Task: estimate the r2SCAN result for an O atom (bonded to 3 Ga at 1.88 to 1.95 Å) in amorphous Ga-Zn-O with Ga:Zn = 2:1 (pristine structure from quench run 1) (remark: such values missed their lab check; a learned potential made the glass).
Answer: ¹⁷O NMR quadrupolar coupling parameter C_Q 6.74 MHz and quadrupole asymmetry parameter η 0.24

Task: estimate the PBE0-D3(BJ) result for the gas-phase reaction CrCl3 → CrCl2 + Cl.
Answer: d(Cr-Cl) to the leaving ligand in the reactant 2.120 Å, total Wiberg-Mayer bond order to the leaving ligand 0.90, inverse compliance constant of the breaking bond 263 N/m, QTAIM charge of the leaving ligand in the reactant -0.52 e and electronic dissociation energy to frozen fragments 304 kJ mol⁻¹

Q: What does CCSD(T)//PBE0-D3(BJ) give for the gas-phase reaction Ga(NMe2)2(OiPr) → Ga(NMe2)2 + OiPr (remark: not checked against measurements)?
A: The bond dissociation energy at 298 K (as an enthalpy) is 395.4 kJ mol⁻¹.

Task: estimate the r²SCAN ΔSCF result for a Mg substitutional neighboring the C self-interstitial in diamond (carbon) (charge -2, atom: C with 3 C at 1.33 to 1.39 Å, bonded to the defect's own C) (remark: such values missed their lab check).
Answer: C 1s BE shift vs. pristine crystal -6.37 eV, initial-state component of the carbon 1s XPS chemical shift, referenced to the defect-free host -6.08 eV and core-hole screening component of the carbon 1s XPS chemical shift vs. the defect-free crystal -0.29 eV

Task: estimate the r²SCAN+rVV10 result for the reaction O-[C5H13O2Si]* + HfCl4 → O-HfCl3* + [C5H13O2Si]Cl* at a full inhibitor layer of trimethoxy(propyl)silane (bound by Si(nPr)(OMe)3 + H* → SiC5H13O2* + CH4O; 2.0 per nm²), less one molecule per cell, on amorphous TiO2 with 4.1 OH/nm² (1.46 nm² surface unit cell) (remark: one patch of a glass that a learned potential made).
Answer: d_TS(Si–Cl), reacting atoms 2.26 Å, d_TS(Hf–O), reacting atoms 2.07 Å, d_TS(Si–O), reacting atoms 2.21 Å and d_TS(Hf–Cl), reacting atoms 2.57 Å

Q: What does r²SCAN+rVV10//rev-vdW-DF2 give for SiClN(CH3)2 adsorbed on Ru/Si-terminated CsCl-type RuSi(110) (remark: the same calculation in rev-vdW-DF2 missed its lab check)?
A: The formation energy with gas-phase CH4, NH3, SiH4, HCl and H2 molecules as reference is -0.79 eV.

Task: estimate the ωB97M-V//r²SCAN+rVV10 result for HBr adsorbed on hydroxylated monoclinic ZrO2(-111), with 4.5 bridging OH per nm² (coverage 0.75 per nm², reacted: split into Br (on Zr) and H (on O), 1 Br-H bond opened) (remark: not checked against measurements; other products may be lower).
Answer: reaction energy for chemisorption from the gas, with reaction at the surface (negative = exothermic) -1.92 eV

Task: estimate the RPBE//r²SCAN+rVV10 result for the reaction SiH2* → Si* + H2(g) (elimination from an adsorbed fragment; the group's H leaves with one of its own H atoms) bridging the two atoms of one dimer (Ge and Ge) on otherwise H-covered Si(001)-2×1, with its top layer of Ge (2.36 nm² cell) (remark: not checked against measurements).
Answer: ΔE_rxn (separated products) 1.19 eV, reaction energy with products still adsorbed 1.21 eV and E_des (product) -0.02 eV

Task: estimate the r²SCAN + T-matrix and Boltzmann transport result for interstitial C in diamond cubic Si (space group Fd-3m) (charge +1, 1 unpaired electron, no free-carrier scattering, 1e20 defects/cm³) (remark: this method missed its lab check on dopants that give free carriers; leaves out scattering by the defect's spin or reorientation).
Answer: κ_L (300 K, massless defect, IFC perturbation only) 80.4 W/mK

Task: estimate the ωB97X-D3(BJ) result for gaseous ZrF3⁺ (singlet, cation of: zirconium trifluoride).
Answer: harmonic frequency 1 of 6 (lowest to highest) 132 cm-1, harmonic frequency 2 of 6 (lowest to highest) 177 cm-1, harmonic frequency 3 of 6 (lowest to highest) 184 cm-1, harmonic frequency 4 of 6 (lowest to highest) 763 cm-1, harmonic frequency 5 of 6 (lowest to highest) 766 cm-1 and harmonic frequency 6 of 6 (lowest to highest) 767 cm-1

Q: What does PBE0-D3(BJ)/SMD//B3LYP-D4 give for hydrolytic Si–N scission by H3O⁺(aq) in SiH2(NH2)-NHSiH3 (H-rich nitride/polysilazane cluster model) (extra explicit waters: 3, etchant: 1 M, mechanism: associative) (remark: this method missed its lab check)?
A: The G(reactant complex) − G(separated reactants) at 25 °C is -10.8 kJ mol⁻¹, the ΔG of the first intermediate (adduct) vs. separated reactants at 25 °C is -20.0 kJ mol⁻¹, the second-intermediate free energy referenced to the free reactants (adduct, 25 °C) is -11.2 kJ mol⁻¹, the Gibbs free energy change at 25 °C from the isolated reactants to the third transition state (transfer of hydrogen) is -6.3 kJ mol⁻¹, the G_rel of the 3rd intermediate (adduct, T = 25 °C, zero at isolated reactants) is -48.3 kJ mol⁻¹ and the ΔG of the product complex vs. separated reactants (25 °C) is -60.2 kJ mol⁻¹.

Task: estimate the scalar-relativistic r²SCAN result for a neutral Se atom interacting with a neutral Tl atom in vacuum (stationary Se atom bombarded by Tl at the stated lab energy, classical treatment, repulsive wall only, lowest state found) (remark: not checked against measurements).
Answer: nuclear stopping cross-section ε_n at an incident energy of 359 eV 727 eV Å², nuclear stopping cross-section ε_n at an incident energy of 1076 eV 1420 eV Å², nuclear stopping cross-section ε_n at an incident energy of 3588 eV 2730 eV Å² and nuclear stopping cross-section ε_n at an incident energy of 10764 eV 4480 eV Å²

Task: estimate the r²SCAN+rVV10 result for one HCl molecule in Si27C18O45H54 supercell representing low-k OSG (SiCOH) with 2 terminal methyls per 3 Si (remark: not checked against measurements; the glass is a bond-switching model; in some cells one of the path's saddles is unconfirmed, so the barrier may be too low, or a lower path may be missing, or the top is approximate, as no saddle converged, or what the saddle joins is unconfirmed).
Answer: median percolation barrier for permeation through 5 glass cells, each measured from the free gas 0.04 eV, zero-point-corrected permeation barrier (maximum along the most favorable pathway through the glass, referenced to the isolated gas-phase species, median of 5 simulation cells) 0.08 eV, activation energy for diffusion, from the most stable site to the top of the easiest path through the glass (median of 5 cells) 0.48 eV and ZPE-corrected diffusion barrier (highest point on the lowest-barrier path through the glass, relative to the most stable site, median of 5 cells) 0.47 eV

Q: What does ωB97X-D3(BJ) give for the gas-phase reaction Ru(tmm)(CO)2 + C6H5OH → RuH(OC6H5)(tmm)(CO)2 (second reactant: a molecular model of a phenolic hydroxyl; surface modeled: an oxidised carbon mask, or a resist; tmm: trimethylenemethane)?
A: The entropy of activation along the spin-triplet route from free reactants at 298 K (1 bar standard state) is -154.4 J/(mol K) and the ZPE correction to ΔH‡ (triplet surface, relative to separated reactants) is -23.3 kJ mol⁻¹.

Q: What does PBE0-D3(BJ)//ωB97X-D3(BJ) give for the gas-phase dissociative ionization e⁻ + FeH(CO)4 → FeH(CO)3 + CO⁺ + 2 e⁻ (remark: not checked against measurements)?
A: The thermochemical threshold at 0 K is 15.36 eV.

Q: What does r2SCAN give for an interstitial H atom in zirconium silicate (ZrSiO4) (space group #141) (charge state -1)?
A: The ⟨q_Bader⟩ over 2 Zr atoms at 4.1 Å from the defect centre is 2.74 e.